Computed values

the reaction RuCp2* → Ru(Cp)* + (Cp)* on Ru(0001) precovered with 10.1 H per nm² (simulation cell of 1.59 nm² in the surface plane) was studied in harmonic transition-state theory on rev-vdW-DF2 (remark: this method missed its lab check on clean surfaces' barriers; the search may have missed a lower arrangement of the layer; DFT didn't follow the whole path; may be too fast, as any rise to the separated fragments isn't counted), where its log10 of the forward rate coefficient in s⁻¹ at 200 °C equals -0.9, its log10 of the forward rate coefficient in s⁻¹ at 300 °C equals 1.4, its log10 of the forward rate coefficient in s⁻¹ at 400 °C equals 3.0 and its decadic logarithm of the reactive sticking coefficient at 300 °C in the absence of blocking by the layer equals -7.4. the F-transfer step from adsorbed BF3 to the Mo(111) surface, BF3* → BF2* + F* was studied in harmonic transition-state theory on r²SCAN+rVV10//rev-vdW-DF2 (remark: the same calculation in rev-vdW-DF2 missed its lab check on barriers), where its log10 of the forward rate coefficient in s⁻¹ at 200 °C equals 9.3, its log10 of the forward rate coefficient in s⁻¹ at 300 °C equals 10.0, its log10 of the forward rate coefficient in s⁻¹ at 400 °C equals 10.5, its log10(k_rev/s⁻¹) at 300 °C, per site at unit coverages equals 10.9 and its log10 of the fraction of gas-phase collisions with the surface that lead to reaction at 300 °C equals 0.0. the N2H4* → 2 NH2* step on Rh(111) bearing an adlayer of 3.0 CH2CHCH2/nm² (simulation cell of 1.01 nm² in the surface plane) was studied in harmonic transition-state theory on RPBE//rev-vdW-DF2, where its log10 of the forward rate coefficient in s⁻¹ at 200 °C equals 7.4, its log10 of the forward rate coefficient in s⁻¹ at 300 °C equals 8.3, its log10 of the forward rate coefficient in s⁻¹ at 400 °C equals 8.9 and its log10(k_rev/s⁻¹) at 300 °C, per site at unit coverages equals -0.8.